tetragonal AuPdPtTi in I4̄m2, No. 119; r2SCAN meta-GGA; ħω_p: 4.2 eV; rms electron speed at EF: 0.54 ×10⁶ m/s; density of states at the Fermi level for both spins: 0.37 per eV per atom; electron-phonon coupling parameter λep: 0.16; transport EPC parameter: 0.17; phonon energy at 50% of the integrated transport EPC strength λtr: 18 meV
hexagonal niobium phosphide (NbP) in P6̄m2, No. 187; r2SCAN meta-GGA; ωp (E ∥ a): 1.9 eV; Drude plasma energy ħω_p in the c direction: 2.6 eV
rhombohedral CsGa₇ in R3̄m, No. 166; r2SCAN meta-GGA; ħω_p: 2.6 eV; rms electron speed at EF: 0.53 ×10⁶ m/s; density of states at the Fermi level for both spins: 0.21 per eV per atom; electron-phonon coupling parameter λep: 0.59; transport EPC parameter: 0.60; phonon energy at 50% of the integrated transport EPC strength λtr: 8.8 meV
orthorhombic LiNb₂O₅ in Cmcm, No. 63; r2SCAN meta-GGA; ħω_p: 1.9 eV; rms electron speed at EF: 0.35 ×10⁶ m/s; density of states at the Fermi level for both spins: 0.14 per eV per atom; electron-phonon coupling parameter λep: 0.24; transport EPC parameter: 0.29; phonon energy at 50% of the integrated transport EPC strength λtr: 37 meV
Gd2CCl in R-3m; DFT (PBEsol); plasma frequency of the majority-spin carriers: 2.9 eV; N(EF) for majority spin: 0.18 per eV per atom; electron-phonon coupling strength in the majority-spin channel: 0.42; transport EPC parameter in the majority spin channel: 0.46; spin-resolved plasma frequency (minority channel): 2.3 eV; minority-spin DOS at EF: 0.27 per eV per atom
orthorhombic CaMg₂Rh in Pnma, No. 62; r2SCAN meta-GGA; ħω_p: 3.8 eV; rms electron speed at EF: 0.50 ×10⁶ m/s; ħω_ln: 15 meV; λ-weighted rms phonon frequency √⟨ω²⟩: 19 meV; λ⟨ω²⟩: 93 meV²; phonon energy ħω where cumulative λ(ω) reaches λ/2: 13 meV
tetragonal In₃O₂Y₆ in I4/mmm, No. 139; r2SCAN meta-GGA; ħω_p: 1.9 eV; rms electron speed at EF: 0.29 ×10⁶ m/s; ħω_ln: 12 meV; λ-weighted rms phonon frequency √⟨ω²⟩: 18 meV; λ⟨ω²⟩: 73 meV²; phonon energy ħω where cumulative λ(ω) reaches λ/2: 12 meV
orthorhombic CaCuLaSi₃ in Fmmm, No. 69; r2SCAN meta-GGA; ωp (E ∥ a): 3.2 eV; b-axis plasma energy: 2.3 eV; Drude plasma energy ħω_p in the c direction: 3.8 eV
hexagonal CdCuDy in P6̄2m, No. 189; r2SCAN meta-GGA; ħω_p: 4.3 eV; rms electron speed at EF: 0.53 ×10⁶ m/s; ħω_ln: 10 meV; λ-weighted rms phonon frequency √⟨ω²⟩: 12 meV; λ⟨ω²⟩: 48 meV²; phonon energy ħω where cumulative λ(ω) reaches λ/2: 10 meV
hexagonal AuInNd in P6̄2m, No. 189; r2SCAN meta-GGA; ħω_p: 3.2 eV; rms electron speed at EF: 0.46 ×10⁶ m/s; ħω_ln: 8.3 meV; λ-weighted rms phonon frequency √⟨ω²⟩: 10 meV; λ⟨ω²⟩: 33 meV²; phonon energy ħω where cumulative λ(ω) reaches λ/2: 8.9 meV
tetragonal La₃N₆Ta₂ in I4/mmm, No. 139; PBEsol + SOC; ωp (E ∥ a): 3.3 eV; Drude plasma energy ħω_p in the c direction: 0.53 eV
trigonal PtSc₃Zn₂ in P3̄m1, No. 164; r2SCAN meta-GGA; ħω_p: 4.1 eV; rms electron speed at EF: 0.43 ×10⁶ m/s; density of states at the Fermi level for both spins: 0.64 per eV per atom; electron-phonon coupling parameter λep: 0.53; transport EPC parameter: 0.60; phonon energy at 50% of the integrated transport EPC strength λtr: 8.0 meV
cubic Pt₇Sb in Fm3̄m, No. 225; PBEsol + SOC; ħω_p: 3.2 eV; rms electron speed at EF: 0.23 ×10⁶ m/s; density of states at the Fermi level for both spins: 1.13 per eV per atom; electron-phonon coupling parameter λep: 0.46; transport EPC parameter: 0.48; phonon energy at 50% of the integrated transport EPC strength λtr: 9.9 meV
half-Heusler MgNiSb in F4̄3m, No. 216; r2SCAN meta-GGA; ħω_p: 5.9 eV; rms electron speed at EF: 0.72 ×10⁶ m/s; ħω_ln: 18 meV; λ-weighted rms phonon frequency √⟨ω²⟩: 20 meV; λ⟨ω²⟩: 110 meV²; phonon energy ħω where cumulative λ(ω) reaches λ/2: 19 meV
Zr5Al2C3 in R-3m; r2SCAN meta-GGA; ħω_p: 3.5 eV; rms electron speed at EF: 0.54 ×10⁶ m/s; density of states at the Fermi level for both spins: 0.27 per eV per atom; electron-phonon coupling parameter λep: 0.35; transport EPC parameter: 0.39; phonon energy at 50% of the integrated transport EPC strength λtr: 15 meV
tetragonal NiPd₂Zn₃ in P4/mmm, No. 123; r2SCAN meta-GGA; ħω_p: 6.5 eV; rms electron speed at EF: 0.75 ×10⁶ m/s; ħω_ln: 13 meV; λ-weighted rms phonon frequency √⟨ω²⟩: 17 meV; λ⟨ω²⟩: 59 meV²; phonon energy ħω where cumulative λ(ω) reaches λ/2: 14 meV
rhombohedral AsCuGeTe in R3m, No. 160; PBEsol + SOC; ħω_p: 2.7 eV; rms electron speed at EF: 0.49 ×10⁶ m/s; density of states at the Fermi level for both spins: 0.28 per eV per atom; electron-phonon coupling parameter λep: 0.31; transport EPC parameter: 0.35; phonon energy at 50% of the integrated transport EPC strength λtr: 9.9 meV
MnP-type molybdenum monoarsenide; r2SCAN meta-GGA; ħω_p: 3.1 eV; rms electron speed at EF: 0.33 ×10⁶ m/s; density of states at the Fermi level for both spins: 0.53 per eV per atom; electron-phonon coupling parameter λep: 0.49; transport EPC parameter: 0.50; phonon energy at 50% of the integrated transport EPC strength λtr: 17 meV
monoclinic chromium diphosphide (CrP₂) in C2/m, No. 12; r2SCAN meta-GGA; ħω_p: 2.2 eV; rms electron speed at EF: 0.34 ×10⁶ m/s; density of states at the Fermi level for both spins: 0.20 per eV per atom; electron-phonon coupling parameter λep: 0.21; transport EPC parameter: 0.22; phonon energy at 50% of the integrated transport EPC strength λtr: 32 meV
LiNi2Sn in Fm-3m; PBEsol + SOC; ħω_p: 6.4 eV; rms electron speed at EF: 0.59 ×10⁶ m/s; ħω_ln: 8.9 meV; λ-weighted rms phonon frequency √⟨ω²⟩: 16 meV; λ⟨ω²⟩: 88 meV²; phonon energy ħω where cumulative λ(ω) reaches λ/2: 9.7 meV
omega-Al₇Cu₂Fe; DFT (PBEsol); ħω_p: 3.2 eV; rms electron speed at EF: 0.47 ×10⁶ m/s; ħω_ln: 22 meV; λ-weighted rms phonon frequency √⟨ω²⟩: 26 meV; λ⟨ω²⟩: 230 meV²; phonon energy ħω where cumulative λ(ω) reaches λ/2: 22 meV
tetragonal AlNb₅P₂ in I4/mcm, No. 140; r2SCAN meta-GGA; ħω_p: 4.0 eV; rms electron speed at EF: 0.46 ×10⁶ m/s; ħω_ln: 22 meV; λ-weighted rms phonon frequency √⟨ω²⟩: 25 meV; λ⟨ω²⟩: 320 meV²; phonon energy ħω where cumulative λ(ω) reaches λ/2: 22 meV
tetragonal Ge₂PrRu₂ in I4/mmm, No. 139; r2SCAN meta-GGA; ħω_p: 4.4 eV; rms electron speed at EF: 0.59 ×10⁶ m/s; density of states at the Fermi level for both spins: 0.40 per eV per atom; electron-phonon coupling parameter λep: 0.27; transport EPC parameter: 0.28; phonon energy at 50% of the integrated transport EPC strength λtr: 13 meV
rhombohedral MgRh₄Y₃ in R3̄m, No. 166; r2SCAN meta-GGA; ħω_p: 5.0 eV; rms electron speed at EF: 0.73 ×10⁶ m/s; density of states at the Fermi level for both spins: 0.34 per eV per atom; electron-phonon coupling parameter λep: 0.14; transport EPC parameter: 0.13; phonon energy at 50% of the integrated transport EPC strength λtr: 14 meV